Calculated properties

H-saturated Si(100)-2×1 (two H per dimer, one on each Si), band of the antisymmetric Hf-Cl stretch of Cl bonded to Hf (2 modes per cell) at the reacting site after the step Si-H* + HfCl4 → Si-HfCl3* + HCl, 1.2 nm² supercell by rev-vdW-DF2 (remark: the product may have lower forms) → mean length of the bonds involved in the stretch 2.311 Å
a-Al2O3 (7.2 F/nm²), band of the Al-F stretch of F bonded to Al (the higher in wavenumber of 2 such; one mode per cell), 1.1 nm² supercell by PBEsol (remark: one small patch, and a learned potential made the glass) → mean length of the bonds involved in the stretch 1.641 Å
α-cristobalite SiO2(101) with 4.9 single silanols per nm², band of the O-H stretch of OH bonded to Si (2 modes per cell) at the reacting site before the step O-H* + Si(nPr)Cl3 → O-Si(nPr)Cl2* + HCl, 1.6 nm² cell by PBEsol → mean length of the bonds involved in the stretch 0.979 Å
GaN(0001) with NH2 and NH3 coadsorbed in a 3:1 ratio and occupying all top-layer Ga sites, band of the N-H stretch of hydrogen-bonded NH2 bonded to Ga (3 modes per cell), 1.0 nm² supercell by rev-vdW-DF2 (remark: the slab has an unscreened polarization field) → mean length of the bonds involved in the stretch 1.035 Å
(0001) surface of β-Si3N4 bearing 6.0 NH2 and 6.0 NH per square nanometer, band of the symmetric N-H stretch of weakly hydrogen-bonded NH2 bonded to Hf and Si (one mode per cell) at the reacting site after the step N-H* + Hf(OMe)4 → N-Hf(OMe)3* + MeOH, 1.5 nm² supercell by PBEsol (remark: the product may have lower forms) → mean length of the bonds involved in the stretch 1.025 Å
clean Si0.5Ge0.5(001)-2×1, band of the Si-H stretch of SiH bonded to two Ge and Si (one mode per cell) at the reacting site after the step SiH2Cl2(g) → SiHCl2* + H* (at the two atoms of one dimer (bare Si and bare Si)), 2.5 nm² supercell by r²SCAN+rVV10 (remark: the product may have lower forms) → mean length of the bonds involved in the stretch 1.492 Å, bond-parallel Cartesian force constant k∥ between the two bonded atoms 16.2 eV/Å²
fluorinated monoclinic HfO2(-111), with 18.3 F per nm², band of the Hf-F stretch of F bonded to three Hf (mixed with the skeletal bend at Hf bonded to five F and four O; skeletal bend at Hf bonded to four F and three O; 5 modes per cell), 1.3 nm² supercell by rev-vdW-DF2 → mean length of the bonds involved in the stretch 2.211 Å
clean Ru(0001) surface, band of the symmetric Ru-C stretch of CH3 bonded to three Ru (mixed with the skeletal bend at Ru bonded to C and 9 Ru; one mode per cell) at the reacting site before the step Me* + H* → CH4 (earlier: CH4 dissociates at a bond to H), 1.0 nm² supercell by PBEsol → mean length of the bonds involved in the stretch 2.235 Å
otherwise H-covered 3C-SiC(001)-2×1, band of the C-C stretch of CH bonded to C and Si (one mode per cell) at the reacting site after the step C2H2(g) → C2H2* (at the two atoms of one dimer (bare Si and bare Si)), 1.5 nm² supercell by rev-vdW-DF2 (remark: the product may have lower forms) → mean length of the bonds involved in the stretch 1.365 Å
clean Mo(110) surface, band of the symmetric C-H stretch of CH3 bonded to C (one mode per cell) at the reacting site after the step EtSH → SEt* + H* (EtSH dissociates at a bond to H), 1.1 nm² supercell by r²SCAN+rVV10 (remark: the product may have lower forms) → mean length of the bonds involved in the stretch 1.093 Å, bond-parallel Cartesian force constant k∥ between the two bonded atoms 29.8 eV/Å²
AlN(10-10) slab with a single H adsorbed on every top-layer N and a single NH2 on every top-layer Al, band of the symmetric N-H stretch of weakly hydrogen-bonded NH2 bonded to Al (6 modes per cell) at the reacting site before the step N-H* + MoO2Cl2 → N-MoO2Cl* + HCl, 0.9 nm² supercell by r²SCAN+rVV10 → mean length of the bonds involved in the stretch 1.015 Å, bond-parallel Cartesian force constant k∥ between the two bonded atoms 40.4 eV/Å², HB length (H...N) 2.23 Å
Ge(100)-(2×1), with one OH and one H on each dimer, and every OH on the same side of the row, band of the antisymmetric Hf-N stretch of N bonded to two C and Hf (mixed with the rock of CH3 bonded to N; one mode per cell) at the reacting site after the step O-H* + Hf(NMe2)4 → O-Hf(NMe2)3* + HNMe2, 1.3 nm² cell by PBEsol (remark: the product may have lower forms) → mean length of the bonds involved in the stretch 2.019 Å
clean Si0.25Ge0.75(001)-2×1, band of the Si-H stretch of SiH3 bonded to Si (the higher in wavenumber of 2 such; one mode per cell) at the reacting site after the step Si2H6(g) → Si2H5* + H* (at the two atoms of one dimer (bare Si and bare Si)), 2.5 nm² supercell by r²SCAN+rVV10 (remark: the product may have lower forms) → mean length of the bonds involved in the stretch 1.484 Å, bond-parallel Cartesian force constant k∥ between the two bonded atoms 16.6 eV/Å²